Pd4Au5, (001) surface slab, about 12 Å thick ({100} on the underlying cubic axes), with Cu for the outermost Au; HSE12; mean density of states in a window of roughly ±0.2 eV centred on EF: 0.242 states/eV per atom
Rh8Pt in I4/mmm, No. 139; DFT-PBEsol; mean density of states in a window of roughly ±0.2 eV centred on EF: 1.360 states/eV per atom; Hill shear modulus: 167.3 GPa; E_VRH: 422.3 GPa; elastic stiffness coefficient c11: 539.5 GPa; elastic stiffness coefficient c12: 136.4 GPa; elastic stiffness coefficient c13: 211.8 GPa
InTeS in Cmcm, (001) surface, 14.2 Å film; mBEEF; mean density of states in a window of roughly ±0.2 eV centred on EF: 0.274 states/eV per atom
Pt3Zn2 in P4/mmm, No. 123; DFT (LDA); mean density of states in a window of roughly ±0.2 eV centred on EF: 0.466 states/eV per atom